r²SCAN+rVV10 gives the (11-20) surface of MoSiC2 (space group P3m1) (7.7 Å film) (remark: doubtful: it includes the strain energy of another functional's geometry) a surface energy of 2.3 J/m2.
PBE predicts that a (100) slab of Hf₂CN (space group C2/m) (4.9 Å film) has a surface energy of 3.4 J/m2.
PBE predicts that the (11-20) surface of NiAgIn3 (space group P3m1) (4.6 Å film) has a surface energy of 0.6 J/m2.
PET-OMat-S (machine-learned potential) gives a (112̄0) slab of Cd₄SSeTe₂ (space group R3m) (11.0 Å film) a surface energy of 0.2 J/m2.
PBEsol predicts that a (100) slab of Zn₂Sn₂GeO₈ (space group C2/m) (5.2 Å film) has a surface energy of 0.3 J/m2.
r2SCAN predicts that a (100) slab of ZrTi₂N₃ (space group C2/m) (6.5 Å film) has a surface energy of 1.3 J/m2.
PET-OMAD-S (machine-learned potential) gives a (112̄0) slab of MgCd₃S₂Te₂ (space group R3m) (4.3 Å film) a surface energy of 0.3 J/m2.
rigid-ion Morse (force field) gives the (110) surface of ZrTiO4 (space group Pmc21) (10.8 Å film) a surface energy of 0.8 J/m2.
PBE+D3(BJ) gives a (100) slab of GaAlO₃ (space group Pmn2₁) (6.1 Å film) (remark: doubtful: it includes the strain energy of another functional's geometry) a surface energy of 1.0 J/m2.
PBE gives a (010) slab of Nb₂O₅ (space group Pmmn) (12.9 Å film) (remark: doubtful: it includes the strain energy of another functional's geometry) a surface energy of 0.5 J/m2.
PET-OMat-S (machine-learned potential) gives a (112̄0) slab of HfZrC₂ (space group R3̄m) (8.2 Å film) a surface energy of 3.2 J/m2.
PBE gives a (110) slab of rock-salt CdSe (8.0 Å film) (remark: doubtful: it includes the strain energy of another functional's geometry) a surface energy of 0.4 J/m2.
PBE gives a (110) slab of NbO (space group Pm3̄m) (7.9 Å film) (remark: doubtful: it includes the strain energy of another functional's geometry) a surface energy of 2.1 J/m2.
PBEsol gives a (001) slab of Ba₂CuO₃ (space group Immm) (13.0 Å film) a surface energy of 0.5 J/m2.
PBE predicts that a (010) slab of pyrite-type PdSe₂ (12.5 Å film) (remark: doubtful: it includes the strain energy of another functional's geometry) has a surface energy of 0.0 J/m2.
PBEsol predicts that a (100) slab of LaScGe (space group I4/mmm) (6.5 Å film) has a surface energy of 1.3 J/m2.
PBEsol predicts that a (100) slab of Pd₄ZnAl (space group Pmn2₁) (8.1 Å film) has a surface energy of 1.7 J/m2.
PBE gives the (11-20) surface of Pb2SeTe (space group R-3m) (8.9 Å film) (remark: doubtful: it includes the strain energy of another functional's geometry) a surface energy of 0.2 J/m2.
CHGNet 0.3.0 (machine-learned potential) predicts that the (111) surface of YSn3 (space group Pm-3m) (8.0 Å film) has a surface energy of 0.4 J/m2.
PBEsol gives a (110) slab of tetragonal WSi₂ (space group I4/mmm) (6.8 Å film) (remark: doubtful: it includes the strain energy of another functional's geometry) a surface energy of 2.5 J/m2.
PBEsol predicts that a (100) slab of InGaAlAs₃ (space group Imm2) (8.2 Å film) has a surface energy of 0.7 J/m2.
PBE gives a (010) slab of TiPdSi₂ (space group P2₁/m) (5.3 Å film) (remark: doubtful: it includes the strain energy of another functional's geometry) a surface energy of 1.3 J/m2.
LDA predicts that a (010) slab of CdHg₂Zn₂Te₅ (space group Cm) (4.4 Å film) has a surface energy of 0.3 J/m2.
PBE gives the (11-20) surface of HfTaC2 (space group R-3m) (9.7 Å film) a surface energy of 3.5 J/m2.
PBE predicts that a (112̄0) slab of Pb₃C₂Ge (space group P3m1) (6.0 Å film) has a surface energy of -0.2 J/m2.
PET-OMat-S+D3(BJ) (machine-learned potential) predicts that the (010) surface of Nb2AsP (space group Pc) (14.5 Å film) has a surface energy of 2.5 J/m2.
r2SCAN gives a (0001) slab of α-Rh₂O₃ (7.0 Å film) (remark: doubtful: it includes the strain energy of another functional's geometry) a surface energy of 1.6 J/m2.
PBE+D4 predicts that a (110) slab of LiAsSe₂ (space group C2/m) (10.8 Å film) (remark: doubtful: it includes the strain energy of another functional's geometry) has a surface energy of 0.3 J/m2.
MACE-MPA-0 (machine-learned potential) gives the (11-20) surface of SrZn2Sb2 (space group P-3m1) (4.5 Å film) a surface energy of 0.4 J/m2.
r2SCAN gives a (001) slab of orthorhombic BaCl₂ (9.4 Å film) (remark: doubtful: it includes the strain energy of another functional's geometry) a surface energy of 0.3 J/m2.
SevenNet-0 (machine-learned potential) gives a (101̄0) slab of InAlS₃ (space group R3̄) (5.5 Å film) a surface energy of 0.1 J/m2.
PBE gives a (112̄0) slab of Al₂B₃As₅ (space group R3m) (7.2 Å film) (remark: doubtful: it includes the strain energy of another functional's geometry) a surface energy of 0.6 J/m2.